First-principles data

## Ti2Pt2PbSn [P-4m2]
r2SCAN+rVV10 results
net magnetic moment μ: 0.00 μB per atom

## HgZn2Si3As6 [Pna2_1, no. 33]
r2SCAN meta-GGA results
G: 43 GPa
Young modulus: 108 GPa

## Mo3Si5 [P4/mmm, no. 123]
r2SCAN meta-GGA results
r.m.s. velocity on the Fermi surface: 4.96 10⁵ m/s
a-axis plasma energy ħω_p: 4.82 eV
b-axis plasma energy ħω_p: 4.82 eV
plasma frequency along the c axis: 3.27 eV

## La2Te3O12 [P2_1/c, no. 14]
HSE06 hybrid DFT results
formation energy from the elements: -1.68 eV/atom

## WIr2 [Cmcm, no. 63]
r2SCAN meta-GGA results
average formation energy E_f for a vacancy set: 2.83 eV

## Y4HfNb2O12 [C2/m]
r2SCAN meta-GGA results
net magnetic moment μ: 0.00 μB per atom

## PaRu2Ge2 [I4/mmm, no. 139]
r2SCAN meta-GGA results
formation energy from the elements: -0.60 eV/atom

## CuAsSe [Pbcn, no. 60], (001)-oriented surface
r2SCAN meta-GGA results
surface formation energy: 0.39 J/m2